Relaxed structures from a DFT study of Mo(C6H6)(CO) adsorbed on Mo(110) precovered with 8.0 O per nm²

They can include metastable forms and reference structures, such as a clean host or a free molecule. Learned potentials proposed many of the starting structures, and made any amorphous part.

A slab (C7H6Mo65O10), relaxed in rev-vdW-DF2 with the first 32 atoms held:
88
Lattice="10.9074 0 0 -3.6358 10.2836 0 0 0 25" pbc="T T F"
Mo 0 0 6
Mo 2.727 0 6
Mo 5.454 0 6
Mo 8.181 0 6
Mo -0.909 2.571 6
Mo 1.818 2.571 6
Mo 4.545 2.571 6
Mo 7.272 2.571 6
Mo -1.818 5.142 6
Mo 0.909 5.142 6
Mo 3.636 5.142 6
Mo 6.363 5.142 6
Mo -2.727 7.713 6
Mo 0 7.713 6
Mo 2.727 7.713 6
Mo 5.454 7.713 6
Mo 0.909 1.285 8.226
Mo 3.636 1.285 8.226
Mo 6.363 1.285 8.226
Mo 9.089 1.285 8.226
Mo 0 3.856 8.226
Mo 2.727 3.856 8.226
Mo 5.454 3.856 8.226
Mo 8.181 3.856 8.226
Mo -0.909 6.427 8.226
Mo 1.818 6.427 8.226
Mo 4.545 6.427 8.226
Mo 7.272 6.427 8.226
Mo -1.818 8.998 8.226
Mo 0.909 8.998 8.226
Mo 3.636 8.998 8.226
Mo 6.363 8.998 8.226
Mo 1.808 2.57 10.447
Mo 7.274 2.584 10.432
Mo -1.815 5.172 10.428
Mo 1.774 10.278 10.428
Mo 2.67 0.038 10.472
Mo 8.171 0.012 10.462
Mo 10.865 0.016 10.482
Mo 4.548 2.555 10.456
Mo 9.991 2.579 10.455
Mo 3.633 5.133 10.466
Mo 6.364 5.149 10.462
Mo 0.907 5.154 10.47
Mo -0.043 7.747 10.486
Mo 2.707 7.722 10.491
Mo 5.44 7.713 10.451
Mo 8.138 7.74 10.522
Mo 6.311 1.22 12.618
Mo 2.784 3.945 12.65
Mo 0.06 3.972 12.639
Mo 8.272 3.977 12.62
Mo 3.5 8.978 12.637
Mo 0.846 1.361 12.713
Mo 5.492 3.886 12.697
Mo -0.97 6.532 12.714
Mo 1.727 6.515 12.729
Mo 4.507 6.459 12.704
Mo 7.202 6.517 12.706
Mo 0.678 9.119 12.697
Mo 3.587 1.429 12.752
Mo 8.996 1.36 12.777
Mo -1.96 9.117 12.756
Mo 6.161 9.086 12.784
O 2.189 9.885 13.847
O 1.468 4.809 13.883
O 4.149 4.817 13.882
O -1.255 4.854 13.875
O 5.861 7.337 13.921
O 3.17 7.407 13.883
O -2.281 7.478 13.904
O 0.415 7.488 13.905
O 6.951 4.603 14.1
C 5.206 2.225 14.245
Mo 7.138 2.693 14.623
C 0.879 0.034 14.833
O 4.094 1.845 14.787
C -0.412 2.129 14.831
C 6.916 9.566 14.934
C 5.644 10.233 14.909
C 9.209 1.421 14.959
C 0.85 1.463 14.954
H -0.421 3.191 15.092
H -1.833 9.818 15.16
H 1.718 2.014 15.319
H 4.784 9.684 15.301
H 6.969 8.561 15.352
H 8.561 1.818 15.831
